Task: estimate the PET-OMAD-S (machine-learned potential) result for intermetallic Hf2Rh (space group I4/mcm, no. 140) (remark: without LO-TO splitting).
Answer: highest zone-center phonon 211 cm⁻¹

Q: What does SevenNet-0 (machine-learned potential) give for HfGe2Si3N8 (space group C2, no. 5) (remark: without LO-TO splitting)?
A: The highest zone-center phonon is 914 cm⁻¹.